Simulation summary

crystal; system; functional; remark; result
a free-standing (001) film of 6 cation layers cut from tetragonal (P42/nmc) ZrO2; indexed on a 3.6 × 3.6 × 5.2 Å cell, with 2 NH3 taken up on each face per 26 Å² cell; HSE06 on r2SCAN+rVV10 geometries; "not checked against measurements; the lowest empty level may be a vacuum state; it may have no barrier to the lower form; sensitive to the arrangement of H; only metastable; the k-mesh can miss a band edge"; "mean electron affinity of the two faces 0.62 eV; calculated bandgap (counting any surface states) 4.5 eV"
unsupported (001) nanosheet comprising 5 cationic layers of t-Hf0.5Zr0.5O2 (P42/nmc); indexed on a 3.6 × 3.6 × 5.2 Å cell, Hf and Zr in alternate planes, bare; one-shot HSE06 on r2SCAN+rVV10 orbitals and geometries; "not checked against measurements; the k-mesh can miss a band edge"; χ (bulk CBM, two-surface average) 2.87 eV
free-standing (010) slab of monoclinic (P21/c) HfO2 with 6 cation layers; with 3 H2O taken up on each face per 26 Å² cell; one-shot HSE06 on r2SCAN+rVV10 orbitals and geometries; "not checked against measurements; some molecules are loosely bound and turn easily; sensitive to the arrangement of H; the k-mesh can miss a band edge"; χ (bulk CBM, two-surface average) 0.69 eV
free-standing TiO2 in the rutile structure (P42/mnm, (101) slab, thickness = 10 cation layers); bare; r2SCAN+rVV10; "not checked against measurements; the k-mesh can miss a band edge"; χ (bulk CBM, two-surface average) 4.70 eV